Computed values

| Crystal | Symmetry | Case | Method | Result |
|---|---|---|---|---|
| GeSiAs<sub>2</sub>Cl<sub>2</sub> | C2 | biaxially strained by +2.25% in the (001) plane | GLLB-SC | calculated VBM–CBM gap 1.67 eV |
| Sb<sub>2</sub>Se<sub>2</sub>Te | R-3m | biaxially strained by +2% in the (0001) plane, cell otherwise fixed | HSE06@PBE | calculated E<sub>g</sub> (direct) 0.526 eV |
| GeCSi<sub>10</sub> | Cm | [010], [001] shear strain component = +2.25% | r2SCAN meta-GGA | total energy per atom referenced to zero strain 1.686 meV per atom; shear stress τ 1.292 GPa |
| Cs<sub>3</sub>BiSbBr<sub>9</sub> | P3m1 | - | DFT (PBE) | cell volume per atom 41.5 Å³ per atom |